Simulation summary

[TASK] orthorhombic Nb2B3 (Cmcm) (remark: not checked against measurements): spin-summed Fermi surface area = 28.3 Å⁻², mean Fermi velocity vF = 7.43 ×10⁵ m/s, g(EF), electronic density of states per atom at the Fermi level = 0.258 states/(eV atom)
[PBEsol ΔSCF on r2SCAN+rVV10 geometries] non-crystalline SiO2 carrying 4.1 fluorine atoms per nm² of surface, C atom (in C4H8O; bonded to 2 H and 2 C; one of 2 alike) of reacted butanal (inserted into a surface Si-O bond), coverage = 0.69/nm2 (remark: not checked against measurements; one small patch, and a learned potential made the glass; the surface is metastable, as it has a lower form; other products may be lower): core-level C 1s binding-energy shift (relative to C bonded to 2 H and 2 C in gaseous butanal, 1.50 and 1.52 Å from its heavy neighbours) = -0.82 eV
[HSE06+rVV10 on r2SCAN+rVV10 geometries] one Ir atom on free-standing graphene with a divacancy rebuilt as three pentagons and three heptagons (remark: the same calculation in r2SCAN+rVV10 missed its lab check): E_bind at the most favourable binding site, free-atom reference, positive when bound = 3.04 eV, ΔETS for atom permeation, referenced to the gas-phase atom = -0.94 eV, energy of the most strongly bound site measured from the adatom state on the pristine sheet = -1.87 eV, energy at the top of the pass-through path measured from the adatom state on the pristine monolayer = 0.24 eV
[PBE0-D3(BJ)] gaseous Si(nBu)(OMe)3: R(Si-C), central atom-ligand = 1.853 Å, shortest Si-O distance, centre to ligand = 1.632 Å, r_max(Si–O), central atom to ligand = 1.644 Å, intrinsic atomic orbital partial charge on the central silicon = 1.69 e, QTAIM charge on the central Si = 3.17 e
[r2SCAN] amorphous indium gallium zinc oxide with an atomic ratio of In:Ga:Zn = 1:3:6, Zn atom (bonded to 4 O; 3.94 Å from the defect) at an O vacancy holding one H (charge +1; as H on metal; the missing O was bonded to 1 In, 2 Ga and 1 Zn; nearest metals Ga at 1.8 Å, Zn at 1.9 Å, In at 2.6 Å, Ga at 2.9 Å and Ga at 3.3 Å) (remark: such values missed their lab check; a learned potential made the glass; includes a lasting rearrangement of the glass): zinc-67 quadrupolar coupling C_Q = -27.9 MHz, electric field gradient asymmetry parameter = 0.60
[r2SCAN + Landauer transport] Σ17 (334)[1-10] symmetric tilt grain boundary in CsCl-type NiAl (remark: this method missed its lab check on pure metals' clean boundaries): area-specific resistance = 0.601 fΩ m², mean electron reflection probability = 39.2 %, Landauer conductance per unit cross-sectional area = 0.6525 ×10¹⁵ S/m²
[r2SCAN+rVV10] freestanding ZrO2 thin film with (111) surfaces and 5 cation layers derived from the cubic P-43m structure, at -1.5% biaxial strain, bare, held to its symmetry (remark: not checked against measurements; keeps its phase only while its symmetry is held): γ_surf (mean of both faces, relative to the equally strained crystal) = 1.27 J/m^2, relative energy (unstrained monoclinic P21/c bulk taken as zero) = 448.8 meV per cation, energy relative to the most stable structure found for this film = 8 meV per cation, vacuum level offset ΔE_vac (positive polar face minus negative polar face) = -0.07 eV
[r2SCAN+rVV10] a shorted capacitor of monoclinic (P21/c) Hf0.5Zr0.5O2 (001) between Mo(110) electrodes, 8 cation planes thick, ordered alloy, clamped to the polar phase's lattice, twofold axis a along the polar phase's long axis, bcc Mo strained to fit the film, abrupt single-domain model, at the wider of its two interfaces (remark: not checked against measurements): Zr(film)–Mo(electrode) contacts per unit interface area = 13.9 per nm², length of the shortest contact between zirconium in the film and molybdenum in the electrode = 3.01 Å, interatomic distance averaged over Zr(film)···Mo(electrode) contacts = 3.47 Å
[RPBE on rescaled PBEsol geometries] cubic Cu(650) slab (Fm-3m), vicinal to (110), no surface reconstruction (remark: not checked against measurements): γ_surf = 1.33 J/m^2 [lab value: Cu (Fm-3m): mean surface energy 1.75 J/m² (in ultra high vacuum or helium)]
[PBE0-D3(BJ)//ωB97X-D3(BJ)] gaseous Ge(SiH3)4, name: tetrakis(silyl)germane (remark: not checked against measurements): AIE = 8.55 eV, electron affinity (adiabatic) = 0.34 eV, negative-ion vertical detachment energy = 1.62 eV
[HSE06 ΔSCF on r2SCAN geometries] m-HfO2, complex formed by S incorporated on the O sublattice and an O vacancy defect, charge +2, on the O site with 3 Hf at 2.04 to 2.14 Å, atom: Hf with 5 O at 2.02 to 2.17 Å and 1 S at 2.43 Å, 2.3 Å from the defect (remark: such values missed their lab check, which had only other elements; the frozen core may make Hf's shifts 10 to 20% too large): ΔEB(Hf 4f) relative to the perfect crystal = 0.42 eV
[transition-state theory on optB88-vdW//r2SCAN+rVV10] clean Mo(110), reaction Mo(PhEt)2 → Mo(PhEt)* + PhEt* (Mo(PhEt)2 = bis(ethylbenzene)molybdenum) at a full inhibitor layer of acetylacetone (enol) (bound by Hacac → C5H7O2* + ½ H2; 3.3 per nm²), A = 1.54 nm², P = 10 Pa (remark: not checked against measurements; a structure isn't fully relaxed; from a constrained structure, not a true saddle; its electronic state is in doubt; the final products' energy is unknown; the inhibitors move aside, over an unknown barrier; with estimated vibrations): log10(r_net / s⁻¹) per site at 150 °C, competing reactions neglected = -94.6, log10(r_net / s⁻¹) per site at 250 °C, competing reactions neglected = -76.7, log10(r_net / s⁻¹) per site at 350 °C, competing reactions neglected = -64.6
[r2SCAN] β-Si3N4 (P63/m), Al on Si's site next to interstitial H, charge 0, C1 symmetry, local vibrational mode: the 3rd highest of 5, a bend or wag of H across its bond to N: Δω_harm (¹⁴N → ¹⁵N at an N site 1.06 Å from the defect H) = -1.8 cm-1
[ωB97M-V//ωB97X-D3(BJ)] gas-phase dissociative electron attachment e⁻ + MoCp2Cl → MoCpCl + Cp⁻ (remark: not checked against measurements): reaction threshold energy from thermochemistry at 0 K = 1.83 eV
[HSE06-D3(BJ)//r2SCAN+rVV10] MgCl2 (10-14), reaction Mg(en)* + 2 Cl* → Mg vacancy + MgCl2(en)(g) (en = ethylenediamine) at a top Mg atom (originally bonded to 5 Cl), periodic surface cell, 1.56 nm² in area (remark: not checked against measurements): desorption energy (E_des) of the etch product = 3.11 eV
[r2SCAN] orthorhombic Ru2Si (Pnma), freestanding NW (wire axis ∥ [100], D = 0.43 nm), 6 atoms per unit cell, composition Ru4Si2, T = 300 K, transport along the wire axis (remark: not checked against measurements; magnetic here, unlike the bulk, perhaps spuriously): G_ball = 1.46 G₀, Sharvin conductance per unit cross section GSh/A = 0.764 ×10¹⁵ S/m², specific ballistic conductance (G/A) divided by its bulk value = 1.52, ratio of electrical conductivity to that of the bulk for a common constant relaxation time = 3.28, G↑/(G↑ + G↓) in the ballistic limit (↑ = majority spin) = 66 %